Computed values

Crystal, Space group, Method, Enthalpy of formation [eV/atom]
Ni2In2Ge, #164, r2SCAN meta-GGA, -0.16